DFT results

r²SCAN+rVV10 predicts that F/W(110) with 21.2 F atoms nm⁻² adsorbed on the originally clean surface (0.85 nm² cell) (remark: a rebuilt layer, which a real surface needn't reach) has an initial-state mean Bader charge of the surface tungsten atoms that go on to bond 3 added F of -0.07 e, an average Bader charge on surface W atoms with 3 added F, after surface modification of 0.78 e, a dbb(W–W), mean over intact back bonds, before modification, surface W bonded to 3 added F of 2.716 angstrom and a mean bond distance from surface W carrying 3 added F to its back-bonded W neighbours, intact bonds, after modification of 2.733 angstrom. r²SCAN+rVV10 gives H adsorbed on clean TiN(100), coverage 5.6 nm⁻² (0.71 nm² cell) (remark: a rebuilt layer, which a real surface needn't reach) an initial-state mean Bader charge of the surface titanium atoms that go on to bond 1 added H of 1.81 e, an average Bader charge on surface Ti atoms with 1 added H, after surface modification of 1.74 e, a ⟨d(Ti–N)⟩ of the intact back bonds before modification for surface Ti bonded to 1 of the added H atoms of 2.100 angstrom and a mean bond distance from surface Ti carrying 1 added H to its back-bonded N neighbors, intact bonds, after modification of 2.081 angstrom. r²SCAN+rVV10 predicts that Si(111) with top-site H termination (one H per top Si atom) and 7.8 I per nm² substituted for H (1.15 nm² cell) has an initial-state mean Bader charge of the surface silicon atoms that go on to bond 1 added I of 0.67 e, an average Bader charge on surface Si atoms with 1 added I, after surface modification of 0.46 e, a dbb(Si–Si), mean over intact back bonds, before modification, surface Si bonded to 1 added I of 2.346 angstrom and a mean bond distance from surface Si carrying 1 added I to its back-bonded Si neighbours, intact bonds, after modification of 2.347 angstrom. r²SCAN+rVV10 gives restructured amorphous InGaZnO4 bearing OH groups, of which 3.4 per nm² have been replaced with chlorine (1.16 nm² cell) (remark: a rebuilt layer, which a real surface needn't reach; one patch of a glass that a learned potential made) an initial-state mean Bader charge of the surface gallium atoms that go on to bond 1 added Cl of 1.92 e, an average Bader charge on surface Ga atoms with 1 added Cl, after surface modification of 1.86 e, a ⟨d(Ga–O)⟩ of the intact back bonds before modification for surface Ga bonded to 1 of the added Cl atoms of 1.877 angstrom and a mean bond distance from surface Ga carrying 1 added Cl to its back-bonded O neighbors, intact bonds, after modification of 1.851 angstrom. r²SCAN+rVV10 predicts that Cl/Al(100) with 6.3 Cl atoms nm⁻² adsorbed on the originally clean surface (1.27 nm² cell) (remark: a rebuilt layer, which a real surface needn't reach) has a mean net Bader charge before modification, lifted surface Al atoms bonded to 1 added Cl atoms of 0.00 e. r²SCAN+rVV10 predicts that hydroxylated rutile SnO2(110), with 4.7 terminal OH and 4.7 bridging OH per nm², after adsorbing 4.7 HF per nm² (1.29 nm² cell) (remark: sensitive to the slab's thickness) has an initial-state mean Bader charge of the surface oxygen atoms that go on to bond 1 added H of -1.24 e and an average Bader charge on surface O atoms with 1 added H, after surface modification of -1.23 e. r²SCAN+rVV10 gives the fluorinated (0001) face of wurtzite-structure ZnO bearing 5.6 fluorine bridges per square nanometer, plus 2 fluorine atoms in place of each of 1.8 oxygen atoms per square nanometer (1.08 nm² cell) (remark: a rebuilt layer, which a real surface needn't reach; the polar slab has an unscreened field) an initial-state mean Bader charge of the surface zinc atoms that go on to bond 1 added F of 1.33 e, an average Bader charge on surface Zn atoms with 1 added F, after surface modification of 1.38 e, a mean bond distance ⟨r⟩ before surface treatment for the surviving backbonds to F and O of a surface Zn atom to which the treatment attaches 1 new F of 2.020 angstrom and an avg. length of intact Zn–F/Zn–O back bonds, after modification, surface Zn with 1 added F of 2.022 angstrom. r²SCAN+rVV10 predicts that OH-terminated amorphous SiO2 (restructured, HF uptake of 4.1 molecules nm⁻²) (1.45 nm² cell) (remark: a rebuilt layer, which a real surface needn't reach; one patch of a glass that a learned potential made) has an initial-state mean Bader charge of the surface oxygen atoms that go on to bond 1 added H of -1.58 e, an average Bader charge on surface O atoms with 1 added H, after surface modification of -1.39 e, a ⟨d(O–Si)⟩ of the intact back bonds before modification for surface O bonded to 1 of the added H atoms of 1.628 angstrom and a mean bond distance from surface O carrying 1 added H to its back-bonded Si neighbors, intact bonds, after modification of 1.618 angstrom. r²SCAN+rVV10 predicts that the clean rutile TiO2(110) surface after O → 2 Cl exchange at 2.6 O sites per nm² (1.15 nm² cell) (remark: a rebuilt layer, which a real surface needn't reach; sensitive to the slab's thickness) has an initial-state mean Bader charge of the surface titanium atoms that go on to bond 1 added Cl of 2.33 e, an average Bader charge on surface Ti atoms with 1 added Cl, after surface modification of 2.30 e, a ⟨d(Ti–O)⟩ of the intact back bonds before modification for surface Ti bonded to 1 of the added Cl atoms of 1.973 angstrom and a mean bond distance from surface Ti carrying 1 added Cl to its back-bonded O neighbors, intact bonds, after modification of 1.969 angstrom. r²SCAN+rVV10 gives a slab of AlN(0001) passivated with NH2 on ¾ of its uppermost Al atoms and NH3 on the remaining ¼, at an added HF coverage of 6.0 per nm² (1.00 nm² cell) (remark: the polar slab has an unscreened field) an initial-state mean Bader charge of the surface aluminum atoms that go on to bond 1 added F of 2.50 e, an average Bader charge on surface Al atoms with 1 added F, after surface modification of 2.53 e, a ⟨d(Al–N)⟩ of the intact back bonds before modification for surface Al bonded to 1 of the added F atoms of 1.893 angstrom and a mean bond distance from surface Al carrying 1 added F to its back-bonded N neighbors, intact bonds, after modification of 1.884 angstrom. r²SCAN+rVV10 predicts that the aminated (001) surface of monoclinic HfO2, bearing bridging NH2 and OH at 3.8 and 3.8 nm⁻², respectively, after adsorbing 1.9 HF per nm² (1.05 nm² cell) (remark: a rebuilt layer, which a real surface needn't reach; the starting surface has a lower form) has an initial-state mean Bader charge of the surface nitrogen atoms that go on to bond 1 added H of -1.33 e, an average Bader charge on surface N atoms with 1 added H, after surface modification of -1.14 e, a ⟨d(N–Hf)⟩ of the intact back bonds before modification for surface N bonded to 1 of the added H atoms of 2.200 angstrom and a mean bond distance from surface N carrying 1 added H to its back-bonded Hf neighbors, intact bonds, after modification of 2.375 angstrom. r²SCAN+rVV10 predicts that Cl/Ni(111) with 9.6 Cl atoms nm⁻² adsorbed on the originally clean surface (0.62 nm² cell) has an initial-state mean Bader charge of the surface nickel atoms that go on to bond 1 added Cl of -0.04 e, an average Bader charge on surface Ni atoms with 1 added Cl, after surface modification of 0.18 e, a dbb(Ni–Ni), mean over intact back bonds, before modification, surface Ni bonded to 1 added Cl of 2.446 angstrom and a mean bond distance from surface Ni carrying 1 added Cl to its back-bonded Ni neighbours, intact bonds, after modification of 2.432 angstrom. r²SCAN+rVV10 gives F/Mo(110) with 21.5 F atoms nm⁻² adsorbed on the originally clean surface (0.84 nm² cell) (remark: a rebuilt layer, which a real surface needn't reach) an initial-state mean Bader charge of the surface molybdenum atoms that go on to bond 3 added F of -0.07 e, an average Bader charge on surface Mo atoms with 3 added F, after surface modification of 0.73 e, a dbb(Mo–Mo), mean over intact back bonds, before modification, surface Mo bonded to 3 added F of 2.694 angstrom and a mean bond distance from surface Mo carrying 3 added F to its back-bonded Mo neighbours, intact bonds, after modification of 2.721 angstrom. r²SCAN+rVV10 predicts that Cl-substituted a-Al2O3 (initially bare, 7.2 O nm⁻² replaced, 2 Cl for each) (1.11 nm² cell) (remark: a rebuilt layer, which a real surface needn't reach; one patch of a glass that a learned potential made) has an initial-state mean Bader charge of the surface aluminum atoms that go on to bond 2 added Cl of 2.57 e, an average Bader charge on surface Al atoms with 2 added Cl, after surface modification of 2.54 e, a ⟨d(Al–O)⟩ of the intact back bonds before modification for surface Al bonded to 2 of the added Cl atoms of 1.809 angstrom and a mean bond distance from surface Al carrying 2 added Cl to its back-bonded O neighbors, intact bonds, after modification of 1.801 angstrom. r²SCAN+rVV10 gives O/Ru(10-10) with 4.4 O atoms nm⁻² adsorbed on the originally clean surface (0.92 nm² cell) (remark: r2SCAN+rVV10's magnetism here may be an artefact) an initial-state mean Bader charge of the surface ruthenium atoms that go on to bond 1 added O of -0.04 e, an average Bader charge on surface Ru atoms with 1 added O, after surface modification of 0.28 e, a dbb(Ru–Ru), mean over intact back bonds, before modification, surface Ru bonded to 1 added O of 2.633 angstrom and a mean bond distance from surface Ru carrying 1 added O to its back-bonded Ru neighbours, intact bonds, after modification of 2.655 angstrom. r²SCAN+rVV10 gives initially bare GaN(10-10), after adsorbing 3.0 HCl per nm² (0.99 nm² cell) an initial-state mean Bader charge of the surface gallium atoms that go on to bond 1 added Cl of 1.55 e, an average Bader charge on surface Ga atoms with 1 added Cl, after surface modification of 1.68 e, a ⟨d(Ga–N)⟩ of the intact back bonds before modification for surface Ga bonded to 1 of the added Cl atoms of 1.867 angstrom and a mean bond distance from surface Ga carrying 1 added Cl to its back-bonded N neighbors, intact bonds, after modification of 1.940 angstrom. r²SCAN+rVV10 gives initially bare α-MoO3(010), after replacing 3.1 O per nm² by 2 F each (1.29 nm² cell) (remark: a rebuilt layer, which a real surface needn't reach; the slab may be too thin) a mean net Bader charge before modification, lifted surface Mo atoms bonded to 3 added F atoms of 2.80 e, a mean Bader charge after the modification, lifted surface Mo bonded to 3 F of the added atoms of 2.99 e, an average length on the unmodified surface of the back bonds to O that stay intact, for surface Mo later lifted and bonded to 3 added F of 2.180 angstrom and an average length of the remaining back bonds to O on the modified surface, for lifted surface Mo binding 3 added F of 1.964 angstrom. r²SCAN+rVV10 predicts that I/Ir(111) with 7.9 I atoms nm⁻² adsorbed on the originally clean surface (0.76 nm² cell) has an initial-state mean Bader charge of the surface iridium atoms that go on to bond 1 added I of -0.07 e, an average Bader charge on surface Ir atoms with 1 added I, after surface modification of -0.02 e, a dbb(Ir–Ir), mean over intact back bonds, before modification, surface Ir bonded to 1 added I of 2.699 angstrom and a mean bond distance from surface Ir carrying 1 added I to its back-bonded Ir neighbours, intact bonds, after modification of 2.703 angstrom. r²SCAN+rVV10 gives RuO2(110), starting from the clean surface, with 3.4 O per nm² each exchanged for 2 Cl (1.18 nm² cell) (remark: its electronic state is in doubt) an initial-state mean Bader charge of the surface ruthenium atoms that go on to bond 1 added Cl of 1.85 e, an average Bader charge on surface Ru atoms with 1 added Cl, after surface modification of 1.82 e, a ⟨d(Ru–O)⟩ of the intact back bonds before modification for surface Ru bonded to 1 of the added Cl atoms of 1.964 angstrom and a mean bond distance from surface Ru carrying 1 added Cl to its back-bonded O neighbors, intact bonds, after modification of 1.968 angstrom. r²SCAN+rVV10 gives Si3N4(10-10) (β phase, clean surface + 6.8 adsorbed HCl per nm²) (1.32 nm² cell) (remark: a rebuilt layer, which a real surface needn't reach) an initial-state mean Bader charge of the surface silicon atoms that go on to bond 1 added Cl of 3.12 e, an average Bader charge on surface Si atoms with 1 added Cl, after surface modification of 3.18 e, a ⟨d(Si–N)⟩ of the intact back bonds before modification for surface Si bonded to 1 of the added Cl atoms of 1.661 angstrom and a mean bond distance from surface Si carrying 1 added Cl to its back-bonded N neighbors, intact bonds, after modification of 1.715 angstrom. r²SCAN+rVV10 predicts that the La2O3 (0001) facet (hexagonal phase, hydroxylated with OH, rearranged) with F in place of OH at an areal density of 2.5 nm⁻² (1.20 nm² cell) has an initial-state mean Bader charge of the surface lanthanum atoms that go on to bond 1 added F of 2.15 e, an average Bader charge on surface La atoms with 1 added F, after surface modification of 2.17 e, a ⟨d(La–O)⟩ of the intact back bonds before modification for surface La bonded to 1 of the added F atoms of 2.547 angstrom and a mean bond distance from surface La carrying 1 added F to its back-bonded O neighbors, intact bonds, after modification of 2.528 angstrom. r²SCAN+rVV10 gives initially bare InP(110), after adsorbing 4.1 HF per nm² (1.47 nm² cell) (remark: a rebuilt layer, which a real surface needn't reach) an initial-state mean Bader charge of the surface indium atoms that go on to bond 1 added F of 0.87 e, an average Bader charge on surface In atoms with 1 added F, after surface modification of 1.19 e, a ⟨d(In–P)⟩ of the intact back bonds before modification for surface In bonded to 1 of the added F atoms of 2.512 angstrom and a mean bond distance from surface In carrying 1 added F to its back-bonded P neighbors, intact bonds, after modification of 2.551 angstrom. r²SCAN+rVV10 predicts that initially bare MgO(100), after adsorbing 11.4 HBr per nm² (1.41 nm² cell) (remark: a rebuilt layer, which a real surface needn't reach) has an initial-state mean Bader charge of the surface magnesium atoms that go on to bond 1 added Br of 1.74 e, an average Bader charge on surface Mg atoms with 1 added Br, after surface modification of 1.74 e, a ⟨d(Mg–O)⟩ of the intact back bonds before modification for surface Mg bonded to 1 of the added Br atoms of 2.097 angstrom and a mean bond distance from surface Mg carrying 1 added Br to its back-bonded O neighbors, intact bonds, after modification of 2.091 angstrom. r²SCAN+rVV10 gives initially bare CoSi2(111), ending in a Si-Co-Si trilayer, after adsorbing 24.6 H per nm² (1.10 nm² cell) (remark: a rebuilt layer, which a real surface needn't reach) an initial-state mean Bader charge of the surface cobalt atoms that go on to bond 2 added H of -1.02 e, an average Bader charge on surface Co atoms with 2 added H, after surface modification of -0.80 e, a ⟨d(Co–Si)⟩ of the intact back bonds before modification for surface Co bonded to 2 of the added H atoms of 2.288 angstrom and a mean bond distance from surface Co carrying 2 added H to its back-bonded Si neighbors, intact bonds, after modification of 2.324 angstrom.